First-principles data

ordered CdS₀.₅Se₀.₂₅Te₀.₂₅ (I4̄2m)
functional: TASK
CBM effective mass: 0.17 mₑ

LaZnAsO (R3̄m)
functional: BLYP
CBM effective mass: 0.15 mₑ

Ga₂GeTe (I4̄2d)
functional: DFT-LDA
CBM effective mass: 0.02 mₑ

Tl₂FBr (R3̄m)
functional: r2SCAN meta-GGA
CBM effective mass: 0.30 mₑ

SrAl2Ge2O8 (P-3)
functional: r2SCAN meta-GGA
CBM effective mass: 0.44 mₑ

BeZnTe2 (P3m1)
functional: optPBE-vdW
remark: doubtful
CBM effective mass: 0.15 mₑ

ZnAlInO4 (Imma)
functional: TASK
CBM effective mass: 0.32 mₑ

rubidium potassium scandium bromide RbK₂ScBr₆ (R3)
functional: r2SCAN+SOC
remark: doubtful
CBM effective mass: 5.70 mₑ

CsRbSrS₂O₈ (R3m)
functional: TASK
CBM effective mass: 0.51 mₑ

strontium hafnium vanadium oxide SrHfV₂O₈ (C2/m)
functional: DFT (PBEsol)
CBM effective mass: 1.11 mₑ

CsKYInCl₆ (R3)
functional: DFT-LDA
CBM effective mass: 1.00 mₑ

ordered SrSe₀.₈Te₀.₂ (I4/m)
functional: BEEF-vdW
remark: doubtful
CBM effective mass: 0.41 mₑ

sodium strontium indium bromide NaSr₂InBr₆ (R3)
functional: r2SCAN+D3(BJ)-ATM
CBM effective mass: 0.93 mₑ

ordered MgSe₀.₅Te₀.₅ (P4/mmm)
functional: WC
CBM effective mass: 0.24 mₑ

rubidium iridium selenide RbIrSe₂ (R3m)
functional: MGGAC
CBM effective mass: 0.41 mₑ

In2Ga5N7 (R3m)
functional: HSEsol
CBM effective mass: 0.17 mₑ

potassium rubidium selenide KRbSe (F4̄3m)
functional: BEEF-vdW
CBM effective mass: 0.32 mₑ

Ag2ThBr6 (P-31m)
functional: optB88-vdW
CBM effective mass: 0.36 mₑ

Li2KInCl6 (R-3)
functional: r2SCAN meta-GGA
CBM effective mass: 0.93 mₑ

RbNa2CuSe2 (I4mm)
functional: r2SCAN meta-GGA
CBM effective mass: 0.33 mₑ

LiTiRhPb (F-43m)
functional: DFT (PBEsol)
CBM effective mass: 1.00 mₑ

ordered ZnTe₀.₅Se₀.₅ (Cm)
functional: DFT (PBEsol)
CBM effective mass: 0.15 mₑ

potassium indium hydride KInH₂ (Cmcm)
functional: DFT (PBEsol)
CBM effective mass: 0.12 mₑ

KNaRbIrH₆ (F4̄3m)
functional: r2SCAN+SOC
CBM effective mass: 0.47 mₑ